First-principles data

When SiH$_{2}$I$_{2}$ adsorbed on the NiSi (010) facet terminated by nickel and silicon (b axis shortest, c axis longest) is calculated with rev-vdW-DF2 (remark: an adsorbate has partly split; some starts fell apart, so it may be short-lived), the minimum adsorbate–surface I–Ni distance is 2.67 angstrom, the shortest bond from adsorbate Si to surface Si is 2.36 angstrom, the minimum adsorbate–surface I–Si distance is 2.60 angstrom, the maximum I-Si bond length within the adsorbate is 3.09 angstrom and the Si-H bond length of the adsorbed species is 1.49 angstrom.